Computed values

With rev-vdW-DF2 on r2SCAN+rVV10 geometries, we obtain for the reaction Si-O + HCl → Si-Cl + H-O of one molecule with one Si-O bond in amorphous La2Si2O7 (at one 1.6 Å bond picked for a low transition state, with the attacked Si bonded to 4 O, and the leaving O to 1 Si and 2 La at angles of 95° and 116° to the bond) (remark: the same calculation in r2SCAN+rVV10 missed its lab check on reaction energies; a learned potential made the glass; other bonds change too; the search is unsure in glasses with a metal; the molecule falls apart with no barrier; the attacked bond doesn't fully break) a reaction energy relative to the gas-phase molecule and the pristine glass (negative = exothermic) of 0.48 eV. With DFT-r2SCAN, we obtain for an O atom (of a hydroxyl; neighbours Ga at 1.88 Å (which has 5 O), Ga at 1.88 Å (4 O); H at 0.971 Å; 0.97 Å from the defect) at interstitial H (charge +1; as a hydroxyl; nearest metals Ga at 2.4 Å, Ga at 2.5 Å, Ga at 2.7 Å, Ga at 2.7 Å and In at 3.5 Å) in amorphous In-Ga oxide (In:Ga = 1:5) (remark: not checked against measurements; a learned potential made the glass; includes a lasting rearrangement of the glass; without the cell's charged background, about 0.2 eV higher per unit of positive charge; with the core hole its sign may differ) an O 1s binding energy shift in the initial-state approximation, relative to the O mean in the pristine film of 1.17 eV and an O 1s binding energy shift in the initial-state approximation, relative to the same atom without the defect of 0.99 eV. Calculations on the point defect Au_Si in 4H-silicon carbide (4H polytype, charge -1, spin 1, on the hexagonal site of Si, about Cs symmetry, nucleus: Si with 4 C at 1.83 to 1.89 Å, 3.16 Å from the atom with the most spin, mean of 2 alike) with PBEsol on HSE06 geometries (remark: the ground state is unsure) yield a spin density integrated over the atom's Voronoi cell of 0.007 electrons. With PBEsol + harmonic transition-state theory on rescaled r2SCAN geometries and vibrations, we obtain for B hopping between interstitial positions in hafnium (P6₃/mmc) (along the fastest axis, parallel to the (001) plane, B₂H₆ and H₂ partial pressures of 1 bar each, dilute-solution approximation, compound formation neglected) (remark: the same calculation in r2SCAN missed its lab check on diffusivities; beyond the dilute limit, so only a formal value) a log₁₀[Φ/(atoms m⁻¹ s⁻¹)] at 100 °C of 9.8, a log₁₀[Φ/(atoms m⁻¹ s⁻¹)] at 400 °C of 18.0 and a log₁₀[Φ/(atoms m⁻¹ s⁻¹)] at 800 °C of 21.9. With HISS, we obtain for the V_O–V_O pair in α-aluminum oxide (R-3c) (N↑ − N↓ equivalent to 1 μB at q = +3 and 0 μB at q = +2) (remark: one charge is never the lowest (negative U); the pair isn't bound at some charges) a mass-weighted atomic displacement between the relaxed +3 and +2 charge states of 1.88 amu^½ Å and a largest single-atom relaxation between charge states +3 and +2 of 0.19 angstrom. Calculations on a shorted capacitor of tetragonal (P4mm) PbTiO3 (001) between RuO2-ended SrRuO3(001) electrodes (17 cation planes thick, ending in PbO, cubic perovskite SrRuO3 strained to fit the film, abrupt single-domain model, with Ca in place of all the outermost cations at its top interface) with LDA on r2SCAN+rVV10 geometries (remark: not checked against measurements; sensitive to spin; a band edge is near the Fermi level in r2SCAN+rVV10, so carriers may spill into the film) yield a polarisation-induced change in mean electron barrier Δφn (both interfaces, up state minus down state) of -0.13 eV. With r2SCAN on HSE06 geometries, we obtain for the F_O–Y_Ge pair in hexagonal germania (charge +1, spin 1/2, about C1 symmetry, nucleus: O with 1 Ge at 1.71 Å and 1 Y at 2.05 Å, 2.85 Å from the atom with the most spin) a CQ(¹⁷O) of -5.37 MHz and a spin density integrated over the atom's Voronoi cell of 0.061 electrons. With rev-vdW-DF2, we obtain for the transition state for F diffusion into Ni/Si-terminated NiSi(010) (axes b < a < c, the most weakly bound atom of an adsorbed layer of 5.2 F atoms/nm² (3 per cell), with the others left on the surface, between its most stable site up to 2.15 Å deep and that 2.15 to 4.3 Å deep) (remark: a whole plane shifted sideways, so it may depend on the slab's size) a lower frequency of the two F modes orthogonal to the reaction coordinate in a rigid host of 214 cm-1 and an upper transverse-mode frequency of fluorine in the rigid-lattice approximation of 499 cm-1. With r2SCAN on rescaled PBEsol geometries, we obtain for a free-standing 1.34 nm diameter [0001] nanowire of Co (P63/mmc) (54 atoms per repeat) (remark: a lower magnetic state may have been missed) a N(EF) of 0.600 states/(eV atom). With r2SCAN molecular dynamics, we obtain for the recoil ejection of HfBr2 from the surface of monoclinic-phase HfO₂ (-111), bare prior to replacing O with 2 Br (3.1 per square nanometre) (collective outward surface-normal recoil of 30.62 eV on HfBr₂ with its co-shared ligands, 4 Hf-O and 3 Br-Hf substrate bonds, Hf 2.50 Å below the highest atom, 1.31 nm² cell, 0 K, one trajectory, ejecta = kicked atoms and ligands that came along, less those that separated) a restoring force on the departing fragment at 13.89 fs of 7.18 eV/Å, a restoring force on the departing fragment at 25.18 fs of 7.70 eV/Å, a restoring force on the departing fragment at 39.43 fs of 6.84 eV/Å, a restoring force on the departing fragment at 54.51 fs of 6.51 eV/Å, a restoring force on the departing fragment at 70.46 fs of 6.91 eV/Å and a restoring force on the departing fragment at 90.18 fs of 7.54 eV/Å. Calculations on an I atom (in I3Sn; bonded to Sn, and to Zn of the surface; one of 2 alike) of the adsorbed product of the step O-H* + SnI4 → O-SnI3* + HI on hydroxylated wurtzite ZnO(0001) (5.6 bridging OH/nm²) (surface coverage 0.92 nm⁻²) with r2SCAN ΔSCF on r2SCAN+rVV10 geometries (remark: its lab check passed, but had no case like this; the slab has an unscreened polarization field; the slab's own field lowers the top's lines by roughly 0.2 eV against the substrate's; the product may have lower forms) yield an I 3d5/2 core-level binding energy (CLBE, from the surface's pre-adsorption vacuum level, aligned to one measured peak) of 622.98 eV. Calculations on the surface reaction of acac ligands with adsorbed N2H4 to adsorbed Hacac and NH2NH on Pt(111) (Hacac: acetylacetone (enol), acac: acetylacetonate) with rev-vdW-DF2 (remark: not checked against measurements) yield a reaction energy with each species adsorbed separately of -0.33 eV. Calculations on gaseous PdCl2(tmeda) (name: dichloro(tetramethylethylenediamine)palladium) with G0W0@ωB97X-D3(BJ)//ωB97X-D3(BJ) (remark: not checked against measurements) yield an EB of occupied level 7 (numbered from the HOMO, degenerate levels grouped) of 11.3 eV, an EB of occupied level 8 (numbered from the HOMO, degenerate levels grouped) of 12.3 eV, an EB of occupied level 9 (numbered from the HOMO, degenerate levels grouped) of 13.5 eV, an EB of occupied level 10 (numbered from the HOMO, degenerate levels grouped) of 13.9 eV, an EB of occupied level 11 (numbered from the HOMO, degenerate levels grouped) of 14.1 eV and an EB of occupied level 12 (numbered from the HOMO, degenerate levels grouped) of 14.5 eV. Calculations on gaseous YH(tBu)2 (name: bis(tert-butyl)hydridoyttrium) with binary-encounter-Bethe (BEB) theory on Hartree-Fock orbitals with an ωB97M-V threshold (remark: not checked against measurements) yield a peak total electron-impact ionisation cross-section of 27.0 Å² and an energy of the electron-impact ionisation cross-section maximum of 71 eV. With r2SCAN on HSE06 geometries, we obtain for the Mg_Al–Mg_Al pair in w-aluminum nitride (charge +1, spin 3/2, about C1 symmetry, nucleus: Al with 4 N at 1.87 to 1.90 Å, 3.75 Å from the atom with the most spin) (remark: the isotropic part lacks core polarization) a ²⁷Al isotropic hyperfine coupling constant of -8.70 MHz and a ²⁷Al anisotropic hyperfine constant b (A∥ = a + 2b) of 0.33 MHz. Calculations on an In atom (bonded to 5 O; 3.95 Å from the defect) at an O vacancy holding one H (charge +1; as H on metal; the missing O was bonded to 3 In and 1 Zn; nearest metals Zn at 2.0 Å, In at 2.1 Å, In at 2.2 Å, In at 2.8 Å and In at 3.5 Å) in a-In-Zn-O (cation ratio In:Zn = 2:1) with HSE06 on r2SCAN geometries (remark: such values missed their lab check, which had only other elements; a learned potential made the glass) yield a ¹¹⁵In NMR quadrupolar coupling parameter C_Q of 190 MHz. With r2SCAN+rVV10, we obtain for (001)-oriented polar orthorhombic Hf₀.₅Zr₀.₅O₂ (space group Pca2_1) between short-circuited nitrogen-terminated TiN(111) electrodes (8 cation planes thick, ordered alloy, rock-salt TiN strained to fit the film, abrupt single-domain model, polarization counted from cubic fluorite, with 1 O removed for each outermost cation at its top interface, polarized away from the top interface, at the interface that the polarization points toward) (remark: not checked against measurements; the film reconstructed here) a number of contacts per unit area between film Zr and electrode N atoms of 7.6 per nm², a minimum distance between Zr in the film and N in the electrode of 2.27 angstrom, an interatomic distance averaged over Zr(film)···N(electrode) contacts of 2.55 angstrom, a number of contacts per unit area between film Zr and electrode Ti atoms of 11.4 per nm², a minimum distance between Zr in the film and Ti in the electrode of 3.11 angstrom and an interatomic distance averaged over Zr(film)···Ti(electrode) contacts of 3.48 angstrom. Calculations on C on O's site next to N on O's site in HfZrO4 (Pc) (polar orthorhombic phase, Hf and Zr in alternate (001) planes, charge 0, spin 1/2, on the O site with 2 Hf and 2 Zr at a mean 2.19 Å and the O site with 2 Hf and 2 Zr at a mean 2.19 Å, about C1 symmetry, nucleus: Hf with 6 O at 2.07 to 2.22 Å and 1 C at 2.38 Å, 2.38 Å from the atom with the most spin) with DFT-HSE06 (remark: the isotropic part lacks core polarization) yield an A_iso(¹⁷⁷Hf) of 65.7 MHz and a ¹⁷⁷Hf anisotropic hyperfine parameter b (A∥ = a + 2b) of 5.35 MHz. Calculations on the recoil ejection of H from the surface of hydrogen-modified silicon (100) (starting surface: clean, p(2×2) asymmetric dimers, amount added: 5.1 atoms/nm²) (momentum imparted along the outward normal to the topmost atom, H, held to the surface by 1 H-Si bond, 1.18 nm² surface cell at 0 K) with r2SCAN molecular dynamics (remark: this method missed its lab check on differences between elements' cohesive energies; from the kinematics of one elastic head-on hit from behind, so not a sputtering threshold) yield a He ion energy at which the maximum energy transfer equals the threshold recoil energy of 5.62 eV, a Ne ion energy at which the maximum energy transfer equals the threshold recoil energy of 19.9 eV, an Ar ion energy at which the maximum energy transfer equals the threshold recoil energy of 37.6 eV, a Kr ion energy at which the maximum energy transfer equals the threshold recoil energy of 76.9 eV, a Xe ion energy at which the maximum energy transfer equals the threshold recoil energy of 119 eV and a threshold electron energy for knock-on ejection of 1.66 keV. With DFT-HSE06, we obtain for Mg on Sc's site next to Zr on Sc's site in cubic Sc2O3 (Ia-3) (in its lowest form at each charge) (remark: not checked against measurements) a lowest principal value of the force dipole tensor at defect charge q = 0 (positive when it dilates the crystal) of -0.5 eV, a second-largest principal component of the elastic dipole tensor for charge state 0 (positive if the defect expands the lattice) of -0.2 eV and a highest principal component of the elastic dipole tensor, P_max (charge state 0, positive for expansion of the host) of 0.8 eV. Calculations on attack by H₂PO₄⁻(aq) on the SiON model cluster Si(NH₂)₃-OSiH₃ with rupture of the Si–O bond (explicit solvation by 3 further H2O, 1 mol dm⁻³ etchant, by an associative mechanism) with r2SCAN-D4/SMD//B3LYP-D4 (remark: this method missed its lab check; in ωB97M-V/SMD it lies below a neighboring minimum, so is no barrier from that side) yield a TS3 free energy referenced to the free reactants (H transfer, 25 °C) of -19.9 kJ/mol. With r2SCAN ΔSCF on r2SCAN+rVV10 geometries, we obtain for an N atom (in C9H17N2Zr; bonded to 2 C and Zr; accepting an H bond from N; one of 2 alike) of the adsorbed product of the step N-H* + ZrCp(NMe2)3 → N-Zr(C5H5)(NMe2)2* + HNMe2 on (0001) face of beta-Si₃N₄ bearing 6.0 NH₂ and 6.0 NH species per square nanometre (surface coverage 0.67 nm⁻²) (remark: not checked against measurements; the product may have lower forms) a N 1s core-level binding-energy shift relative to N bonded to 2 C and Zr in gaseous ZrCp(NMe2)3, averaged over 3 such atoms of -0.93 eV, an initial-state part of the N 1s shift (relative to N bonded to 2 C and Zr in gaseous ZrCp(NMe2)3, a mean over 3 such atoms) of -0.14 eV and a final-state (screening) part of the N 1s shift (relative to N bonded to 2 C and Zr in gaseous ZrCp(NMe2)3, a mean over 3 such atoms) of -0.79 eV. With rev-vdW-DF2, we obtain for the band of the torsion of OH bonded to Si (mixed with the bend of OH bonded to Hf; the lower in wavenumber of 2 such; one mode per cell) at the reacting site before the step O-Hf(C5H5)(OH)2* + H2O → O-Hf(OH)3* + CpH (earlier: HfCp(NMe2)3 binds at O-H and loses NMe2 as HNMe2, then H2O replaces the grafted group's NMe2 with OH, releasing HNMe2 (twice)) on α-cristobalite SiO2(101) with 4.9 single silanols per nm² (1.6 nm² cell) (remark: such values missed their lab check in r2SCAN+rVV10; less sure, as it couples to atoms that were held) a band position (harmonic approximation) of 746 cm-1. With DFT-r2SCAN, we obtain for Cu substituting for Al at the coincidence interface of Al₃Sc(111) with Si-terminated 3C-SiC(111) (Γ = 1/1.16 atoms/nm², 4:13 interface supercell, twisted by 13.9°, SiC lattice strained 4.1% and 4.1%) (remark: this method missed its lab check; an idealized interface, with no sites tried inside the SiC; the conductor would break within itself first; includes a transfer of charge that parted faces wouldn't have) a ΔW_sep per solute atom (Rice-Wang), solute on the SiC fracture surface, negative for embrittlement of 1.68 eV and a change in work of separation per unit area, solute on the SiC fracture surface of 0.23 J/m².